First-principles data

Q: What does r2SCAN give for an ordinary near-interfacial Si-Si bond in atomistic model 2 of SiO$_2$ on a Si(110) substrate (1.9 Å into the Si from interface 2, at a site bonded to 1 O + 3 Si, Fermi level at the VBM of Si) (remark: one site in one model; not checked against measurements)?
A: The formation energy from the neutral site as built (charge 0) is 0.00 eV.

Task: estimate the HISS result for a regular Si atom (as a self-trapping site) near the interface of monoclinic HfO2(001) on amorphous SiO2 (0.6 Å into the amorphous SiO2 from interface 1, at a site bonded to 4 O, Fermi level at the VBM of monoclinic HfO2) (remark: one site in one model; includes a wider rearrangement of the stack; not checked against measurements).
Answer: formation energy from the neutral site as built (charge -2) 11.92 eV